Nb8Ni [I4/mmm], (100) surface, 9.6 Å film by r2SCAN+rVV10 → surface energy 2.90 J/m²
ZrTiVN4 [Cmc21] by SOGGA → theoretical band gap 0.00 eV
(010) Mo1 Pt1 Ti3 surface [Cmcm], 7.9 Å film by HSE06 (remark: doubtful: it includes the strain energy of another functional's geometry) → surface energy 2.32 J/m²
(100) Ca1 N1 Rh1 Si1 surface [P4/nmm], 3.9 Å film by GAM (remark: doubtful) → density of states within about 0.2 eV of the Fermi level 0.175 states/eV per atom
In3 Sr5 [Fmmm], zirconium at the strontium position (Zr_Sr) (8-fold site), 1 in 20 by r2SCAN+SOC → density of states within about 0.4 eV of the Fermi level 0.938 states/eV per atom
F8 Ge2 Zr1 [C2/m] by vdW-DF3-opt2 (remark: doubtful) → mean electron effective mass 1.59 electron masses
Al2 P1 Zr6 [P-62m] by HISS → density of states within about 0.4 eV of the Fermi level 0.472 states/eV per atom
Ag4 Cu5 [P3m1] by GGA-PBEsol → bulk modulus 139 GPa
Pt2 Te1 [P6₃/mmc] by r²SCAN → formation energy -0.19 eV per atom
Al4 Cu1 Ir3 La2 [C222], neutral copper antisite on the aluminum site (Cu_Al) (site 1 of 3), 30-atom cell by HSE06 → density of states within about 0.4 eV of the Fermi level 0.506 states/eV per atom
Na2AgPO4 [I-42m] by r²SCAN → hole mass (harmonic mean over directions) 1.703 m_e
La2Au [Pnma] by r²SCAN → density of states within about 0.4 eV of the Fermi level 0.900 states/eV per atom